r2SCAN with independent particles and r2SCAN's gap, at long wavelengths run on La2YMn3P3O3 [No. 59], gap: own, wavelength: 589, thickness: 500 finished: static refractive index in the independent-particle approximation = 3.10, static birefringence Δn (IPA) = 0.471
r2SCAN meta-GGA run on MnAsO4 [Cmcm] (remark: the magnetic order is undecided) finished: net spin moment = 0.0 Bohr magnetons per atom
r2SCAN+U run on CoCrO4 [I-4] finished: crystal density = 2.41 g/cm^3 [lab value: CoCrO4 (phase not stated): density 4 g/cm³ (298 K)]
r2SCAN meta-GGA run on CrFeAs [No. 62] finished: net spin moment = 0.3 Bohr magnetons per atom
r2SCAN meta-GGA run on SrGeN2 [No. 64] finished: net spin moment = 0.0 Bohr magnetons per atom
r2SCAN meta-GGA run on ThIrH3 [No. 187] finished: formation energy from the elements = -0.3 eV atom⁻¹
HSE06 hybrid DFT run on ZnSiTe3 [No. 12] finished: computed E_gap = 1.4 eV
DFT-LDA run on LiV4NS4 [No. 166] finished: net spin moment = 0.0 Bohr magnetons per atom
PBEsol+DMFT at 600 K with a fixed double counting, paramagnetic run on Sc3Mn2Si3 [Cmcm], double counting: fixed, kelvin: 600 finished: energy gap from paramagnetic DMFT = 0.0 eV, maximum persistent local magnetic moment along one axis in the paramagnetic state (DMFT) = 2.2 Bohr magnetons, largest instantaneous local magnetic moment along one axis from DMFT = 2.80 Bohr magnetons
r2SCAN meta-GGA run on La3CoSb4Te2 [No. 11] finished: formation energy from the elements = -1.2 eV atom⁻¹
HSE06 hybrid DFT run on β-tetraphosphorus pentasulfide finished: computed E_gap = 3.2 eV
r2SCAN meta-GGA run on Rb2Au6Pb [No. 164] finished: crystal density = 11.68 g/cm^3, energy above the convex hull of competing phases = 143 meV per atom, crystal binding energy relative to isolated atoms = 2.88 eV atom⁻¹, electronic density of states at the Fermi level N(E_F) = 0.20 per eV per atom
r2SCAN meta-GGA run on Heusler LuCo2Sn finished: crystal density = 10.62 g/cm^3, energy above the convex hull of competing phases = 57 meV per atom, crystal binding energy relative to isolated atoms = 4.55 eV atom⁻¹, electronic density of states at the Fermi level N(E_F) = 0.25 per eV per atom
r2SCAN meta-GGA run on NaLiMgSi [No. 216] finished: crystal density = 1.89 g/cm^3, energy above the convex hull of competing phases = 43 meV per atom, crystal binding energy relative to isolated atoms = 2.40 eV atom⁻¹
r2SCAN meta-GGA run on NaAg2RhF6 [No. 225] finished: computed E_gap = 1.1 eV
r2SCAN meta-GGA run on NaSrP [No. 189] finished: crystal density = 3.09 g/cm^3, energy above the convex hull of competing phases = -81 meV per atom, crystal binding energy relative to isolated atoms = 3.07 eV atom⁻¹